compound; space group; system; method; remark; overall reaction energy per atom removed [eV]
bulk ZrO2; P21/c; etch reaction ZrO2(s) + 4 iPrOH(g) → Zr(OiPr)4(g) + 2 H2O(g); RPBE//r2SCAN+rVV10; "only r2SCAN+rVV10 has a lab check's verdict; the last uptake includes an O atom's return to its site"; 0.66
(111) facet of CdF₂; -; reaction Cd* + 2 F* + Hacac(g) → Cd vacancy + CdF(acac)(g) + HF(g) at a top Cd atom (originally bonded to 7 F), 1.50 nm^2 surface supercell; RPBE//r2SCAN+rVV10; r2SCAN+rVV10 missed its lab check on which materials etch; 2.28
(-111) surface of β-ZrF₄; -; reaction Zr* + 4 F* + 4 Ga(NMe2)3(g) → Zr vacancy + Zr(NMe2)4(g) + 4 GaF(NMe2)2(g) at a top Zr atom (originally bonded to 6 F), 1.80 nm^2 surface supercell; r2SCAN+rVV10; this method missed its lab check on which materials etch; 4.72
AlF₃ (bulk); R-3c; etch reaction AlF3(s) + 2 PEt3(g) → AlF3(PEt3)2(g); RPBE//r2SCAN+rVV10; only r2SCAN+rVV10 has a lab check's verdict; 0.27